Crystal	Case	Theory	Remark	Orders of magnitude by which uptake on Cu(111) is faster than on SiOCH at 250 °C	Orders of magnitude by which uptake on Cu(111) is faster than on SiOCH at 350 °C
Cu(111) (bare) versus SiOCH, represented by methylated amorphous SiO2 with 2.8 Si–CH3 and 1.4 OH per nm²	initial uptake of bis(ethylcyclopentadienyl)ruthenium after the inhibitor 1-hexyne (100 Pa; a full layer wherever it stays), precursor at 10 Pa	transition-state theory on optB88-vdW//r2SCAN+rVV10 (no better than guessing on published processes)	r2SCAN+rVV10 missed its lab check on sticking probabilities; first steps on ideal surfaces, not a film's selectivity; one patch of a glass that a learned potential made; the slab may have a lower form; this approach missed its lab check on selectivity; uptake on Cu(111) is rough; uptake on SiOCH may be too high	-26.1	-22.6